Calculated properties

PET-MAD-S 1.6 (machine-learned potential) run on Sn2CdPbSeS3 (Cm, No. 8) (remark: doubtful: the cell and its end members may not have kept one structure) finished: energy of mixing from PbCdSn2Se4 and PbCdSn2S4 in the C2/m structure = 3.207 meV/atom